compound & space group & system & method & remark & result & experimental value \\
\hline
Ga$_{3}$Al$_{2}$As$_{4}$Sb & R3m, No. 160 & - & PBE & - & lowest zone-center optical phonon frequency (negative if imaginary) 39.30 cm⁻¹ & - \\
PbSi$_{5}$Ge$_{4}$C$_{2}$ & Cm, No. 8 & under biaxial strain of +1.5% in the (001) plane & r2SCAN & - & longest Pb bond length in the first coordination shell 2.668 angstrom; (001) out-of-plane strain -0.614 % & - \\
BaCaHg2O4 & P4/mmm & - & r2SCAN & - & density of electronic states g(E) within roughly 0.2 eV on either side of the Fermi level 0.132 states/eV per atom & - \\
MoSnS$_{4}$ & Cmmm, No. 65 & - & PBE & - & mean atomic volume 22 Å^3/atom & - \\
NbV$_{2}$In & Ama2, No. 40 & - & PBE & - & density of electronic states g(E) within roughly 0.2 eV on either side of the Fermi level 1.296 states/eV per atom & - \\
WO$_{3}$ (tungstic oxide) & P4/nmm, No. 129 & - & PBEsol & - & length of lattice vector a 5.337 angstrom; c-axis lattice parameter 3.914 angstrom; calculated density 6.905 g/cm^3; mean nearest-neighbour distance 1.837 angstrom; shortest O–X distance (X in the first shell) 1.772 angstrom; longest O bond length in the first coordination shell 1.901 angstrom & a = 5.25, c = 3.915 Å (tetragonal, above 700 °C); WO3 (P21/c): density = 7.16 g/cm³ (crystalline, approximate) \\
In$_{4}$Al$_{2}$P$_{3}$Sb$_{3}$ & Cm, No. 8 & - & PET-OMat-S (machine-learned potential) & - & mean atomic volume 29 Å^3/atom & - \\
marcasite-type iron diphosphide & Pnnm, No. 58 & - & r2SCAN & - & effective mass of electrons 1.27 m₀ & - \\
EuIn$_{2}$SiGe & I4mm, No. 107 & - & PBEsol & doubtful & density of electronic states g(E) within roughly 0.2 eV on either side of the Fermi level 0.598 states/eV per atom; spin polarization near the Fermi level 28.53 % & - \\
ordered TaSi$_{0.5}$Ge$_{0.5}$ & Pmmm, No. 47 & - & PBE & - & mean atomic volume 16 Å^3/atom & - \\
Pb$_{5}$CdS$_{4}$Se$_{2}$ & Amm2, No. 38 & - & rev-vdW-DF2 & - & mean atomic volume 26 Å^3/atom & - \\
GeSe$_{2}$ (germanium diselenide) & - & two-dimensional structure & HSE06 & - & CBM depth below vacuum 4.1 eV & - \\